Calculated properties

r2SCAN+rVV10 gives the band of the O-H stretch of weakly hydrogen-bonded OH bonded to Si (the lower in wavenumber of 2 such; 3 modes per cell) at the reacting site before the step O-H* + Si(nPr)(OMe)3 → O-Si(OMe)3* + C3H8 on (101)-oriented alpha-cristobalite SiO2 with 4.9 Q3 Si-OH surface sites per nm² (1.6 nm² supercell) (remark: not checked against measurements) an infrared intensity (per cell, field normal to the surface) of 52 km/mol.